First-principles data

Q: What does DFT-r2SCAN give for the point defect Cr_i in luzonite Ga3AlAs4 (chemically ordered alloy)?
A: The minimum Cr–As interatomic distance in charge state +1 is 2.53 Å.